Al(CH3)3 on Me-amd-precovered Al/Ni-terminated NiAl(110) (3.0 Me-amd/nm²), 1.64 nm² cell, Me-amd: N,N'-dimethylacetamidinate by rev-vdW-DF2 -> Al–C bond distance in the adsorbate 1.97 Å